Simulation summary

LaAuZnAs2 (P3m1), (11-20) surface, 8.6 Å film
functional: r2SCAN+SOC
remark: doubtful: it includes the strain energy of another functional's geometry
surface energy γ: 0.68 J/m2

Br$_{2}$H$_{4}$MgO$_{2}$ (#12)
functional: HSE06 hybrid DFT
calculated largest eigenvalue gap in the neighborhood of the Fermi level: 5.858 eV
calculated occupied-unoccupied gap: 5.858 eV

Al$_{2}$Ca$_{3}$Ga$_{4}$ (#12)
functional: HSEsol
calculated band gap: 0.00 eV

Mn$_{2}$Ni$_{3}$Si (#194), $\mathrm{Sn_{Si}}$, sublattice concentration 1/6
functional: DFT-LDA
electronic density of states near the Fermi level (within about 0.4 eV): 0.760 states/eV per atom
spin polarization near the Fermi level: -28.54 %
net μ$_{spin}$ per cell: 48.49 Bohr magnetons
largest single-site spin moment (m$_{max}$): 3.587 Bohr magnetons

NbPt (#123), neutral $\mathrm{H_{i}}$, 32-site supercell, μ_Nb at the Nb-rich limit
functional: HSE06 hybrid DFT
remark: doubtful: it includes the strain energy of another functional's geometry
formation energy: 0.06 eV

LuNaPo$_{2}$ (#166)
functional: DFT (PBEsol)
remark: without LO-TO splitting
maximum zone-center phonon frequency (no LO-TO splitting): 148 cm-1

Ta5Cu (P-1)
functional: MS-B86bl
electronic density of states near the Fermi level (within about 0.4 eV): 0.846 states/eV per atom

Al$_{2}$GeTe (#122), (110) face, film 14.8 angstroms in thickness
functional: DFT (PBEsol)
ionization potential: 4.82 eV